Calculated properties

We ran r²SCANh on tetragonal Hf2TiO6 [P4_2/mnm, No. 136] and found that its ΔEf is -3.63 eV per atom.
We ran r²SCAN+rVV10 on monoclinic Ge(OH)Cl [C2/m, No. 12] and found that its average volume per atom is 15.4 Å³ per atom.
When trigonal YAl2Ge2 (10-13) [P-3m1, No. 164] is calculated with r2SCAN meta-GGA, the surface energy σ is 0.75 J/m^2.
When the (010) surface of Ba3TiNb4O15 [Pc] is calculated with r2SCAN meta-GGA, the surface energy σ is 1.19 J/m^2.